Simulation summary

reaction Ru(C2H5)Cp(CO)2* → Ru(C2H5)(CO)2* + (Cp)* on Ru(10-15) precovered with 4.1 C2H5 per nm², periodic surface cell of 1.69 square nanometres / harmonic transition-state theory on rev-vdW-DF2 (remark: this method missed its lab check on clean surfaces' barriers; the barrier may be far too high, as the path may not begin at the reactant's lowest pose; the saddle has no imaginary mode on a rigid slab; DFT didn't follow the whole path; may be too fast, as any rise to the separated fragments isn't counted) / log10 of the forward rate coefficient in s⁻¹ at 200 °C: 2.2 / log10 of the forward rate coefficient in s⁻¹ at 300 °C: 4.2 / log10 of the forward rate coefficient in s⁻¹ at 400 °C: 5.6
pristine anatase TiO2(101), ordered monolayer of the carboxylic acid C12H22O2 (R-COOH → RCOO* + H*, R = undec-10-enyl, H* on a surface anion), molecules packed at 3.45 per nm², 2 to a cell / rev-vdW-DF2 (remark: this kind of calculation missed its lab check) / film thickness from the topmost atom of the uncoated substrate to the topmost atom of the monolayer, ignoring hydrogen: 10.8 angstrom
decomposition of surface-bound MoO2F2 to surface-bound MoO2F and F on Mo(110) with 10.7 coadsorbed CO per nm², periodic surface cell of 1.12 square nanometres / harmonic transition-state theory on rev-vdW-DF2 (remark: this method missed its lab check on clean surfaces' barriers; the barrier may be too high, as the path starts above the reactants' lowest state; the layer rearranges into a higher form than its reference, and a lower one may exist; any barrier to entering the layer is left out; may be too fast, as any rise to the separated fragments isn't counted) / log10 of the probability of reaction per impinging gas molecule at 300 °C, provided the layer does not block it: 0.0
gas-phase dissociative ionization e⁻ + SbMe2(NEt2) → SbMe2 + NEt2⁺ (rearranged) + 2 e⁻ / ωB97M-V//ωB97X-D3(BJ) (remark: not checked against measurements) / thermochemical threshold at 0 K: 7.27 eV
bixbyite In2O3 (space group Ia-3), Ge on In's site next to N on O's site, charge +3, C1 symmetry / HSE06 at r2SCAN's lattice / N-O bond distance at the defect site: 1.339 angstrom
OH-terminated α-cristobalite SiO2(101) bearing 4.9 single Si–OH groups per square nanometer, N atom (in C12H31GaN3; bonded to H, 2 C and Ga; donating an H bond to O) of reacted Ga(NEt2)3 (turned into C12H31GaN3 (with H from the slab, on O)), adsorbed at an areal density of 0.61/nm² / r2SCAN on r2SCAN+rVV10 geometries (remark: other products may be lower) / Bader charge on N in the ground state: -1.17 e / Bader charge on N in the core-hole state, including the charge of the hole: -1.20 e / Bader electrons gained by the adsorbate upon core-hole creation (overestimates the charge transfer): 0.09
homogeneous gas-phase protolytic reaction between Si(OCH3)(OH)3 and H2O producing Si(OH)4 and CH3OH / PW6B95-D3(BJ)//ωB97X-D3(BJ) / enthalpy of reaction at 298 K: 2.2 kJ/mol
fluorinated monoclinic HfO2(-111), with 18.3 F per nm², Al atom (in CH3Al; bonded to C, and to 3 F of the surface) of reacted AlHMe2 (split into CH3Al (on F) and CH4 (with no bond to the surface)), coverage 0.76 per nm² / PBEsol ΔSCF on r2SCAN+rVV10 geometries (remark: its lab check passed, but had no case like this; the surface is metastable, as it has a lower form; its calibration, in a metal, may not carry over; other products may be lower) / BE(Al 2p3/2) relative to E_vac of the surface prior to adsorption (single-line experimental calibration): 82.18 eV